At the HSE06 on r2SCAN+rVV10 geometries level, t-phase Hf0.5Zr0.5O2 (space group P42/nmc) with 6.25 cation% Si (zero stress, one Hf15Zr15Si2O64 special quasirandom structure (SQS)) (remark: not checked against measurements; the tetragonal cell is distorted, and is tetragonal only on average) shows a calculated band gap (counting any defect levels) of 5.83 eV.

According to HSE06 on r2SCAN+rVV10 geometries, wurtzite Ga0.75Sc0.25N with In on 16.7% of the cation sites (stress-free, one quasi-random Ga28Sc12In8N48 cell) (remark: this method missed its lab check) has a calculated band gap (counting any defect levels) of 3.07 eV.